First-principles data

Crystal	Space group	Case	Theory	Remark	Result
magnesium monoxide (MgO)	R$\bar{3}$m	+0.5% biaxial strain in the (0001) plane	GGA-PBEsol	doubtful	directionally averaged hole effective mass (harmonic mean) 1.341 mₑ
Sb$_3$B$_4$N$_7$	Cm	at 2 GPa	r2SCAN+rVV10	doubtful: the gap is so narrow that the bands may be inverted	directionally averaged hole effective mass (harmonic mean) 0.874 mₑ
ordered AlAs$_{0.5}$Sb$_{0.5}$	R3m	-	MS2	-	directionally averaged hole effective mass (harmonic mean) 0.242 mₑ
WMoS$_2$Se$_2$	P$\bar{6}$m2	-	r2SCAN+rVV10	-	directionally averaged hole effective mass (harmonic mean) 0.785 mₑ
Ag2AlBZrO6	R3m	-	SCAN	-	directionally averaged hole effective mass (harmonic mean) 3.181 mₑ
thallium hexachlorostannate (Tl$_2$SnCl$_6$)	Fm$\bar{3}$m	on the lattice of K2SnCl6	r²SCAN	doubtful	directionally averaged hole effective mass (harmonic mean) 1.586 mₑ
MoSSe	P$\bar{6}$m2	+2% uniaxial strain along [11-20]	GFN1-xTB (tight binding)	doubtful: it relaxed to a cell whose proportions differ from the given one's by over 8%	directionally averaged hole effective mass (harmonic mean) 1.436 mₑ; E$_{strained}$ − E$_{unstrained}$ 2.872 meV atom⁻¹; uniaxial stress σ (positive in tension) 2.370 GPa
PbAl$_2$TiO$_6$	P4/mmm	on the lattice of PbAl2HfO6	DFT-LDA	doubtful	directionally averaged hole effective mass (harmonic mean) 0.397 mₑ
TaSbO$_5$	I4mm	-	GGA-PBEsol	doubtful	directionally averaged hole effective mass (harmonic mean) 1.438 mₑ
ilmenite zinc tin trioxide	-	+3% biaxial strain in the (0001) plane	GGA-PBE	-	directionally averaged hole effective mass (harmonic mean) 2.702 mₑ; E$_{strained}$ − E$_{unstrained}$ 19.80 meV atom⁻¹; direction-averaged in-plane stress σ$_{ip}$ (positive for tension) 8.906 GPa
BaSrZrTiO6	P4/nmm	-	r²SCAN	doubtful	directionally averaged hole effective mass (harmonic mean) 1.256 mₑ
BaPbZr2O6	Pmm2	-3.6% uniaxial strain along [100], other dimensions held	DFT-LDA	doubtful	directionally averaged hole effective mass (harmonic mean) 1.401 mₑ